First-principles data

When Cl segregant at the Σ11 (113)[1-10] STGB in fcc Au (one solute per 0.71 nm² of boundary area) is calculated with DFT (r2SCAN) (remark: not checked against measurements), the FS segregation energy with the solute staying at the site exposed by cleavage, substitutional site in bulk Au as zero (negative = bound) is -2.16 eV.